Compound  Symmetry  Case  Theory  Remark  Calculated band-gap energy [eV]  measured
tetragonal CaY2Zn2Au  I4mm  -  hybrid DFT (HSE06)  -  0.00  -
anti-ReO3 Cu3N  -  +0.75% isotropic strain within the (001) plane  hybrid DFT (HSE06)  -  1.01  unstrained Cu3N (Pm-3m): band gap 1.75 eV
CuSeO3  P-1  at 6 GPa  HSE03  not the ground state  2.83  CuSeO3 (phase not stated) at ambient pressure: band gap 3.9 eV
monoclinic Sr2Nb2O7  C2/m  using the Ca2Nb2O7 cell parameters  hybrid DFT (HSE06)  -  5.70  unstrained Sr2Nb2O7 ((110) layered perovskite, Cmc21): band gap 4.1 eV
rhombohedral Ba2NiHg  R3m  using the Ba2NiZn cell parameters  DFT (PBEsol)  -  0.00  -
tetragonal Mg2La3Ag  P4/mmm  -  r2SCAN+D3(BJ)-ATM  -  0.00  -
rhombohedral V3Mo2  R-3m  ε = -2.25% along [0001], all other strain components zero  hybrid DFT (HSE06)  -  0.00  -
Cs2KNaOI2  Immm  +1.2% biaxial strain in the (001) plane  B3LYP+SOC  -  3.09  -
EuCuGe3  I4mm  -  vdW-DF2  -  0.00  -
orthorhombic Li3Sc3Ag3Al2Ga  Imm2  +1% isotropic strain within the (001) plane  mTASK  -  0.29  -
hexagonal WSi2  P6422  -  DFT (r2SCAN)  doubtful: the gap is so narrow that the bands may be crossed or inverted  0.13  WSi2 (hexagonal, P6222): band gap 0.4 eV (film, thermal gap from intrinsic region above 800 K, metastable phase, sheet resistivity vs temperature)
monoclinic SrPdO3  C2/m  -  hybrid DFT (HSE06)  -  3.11  -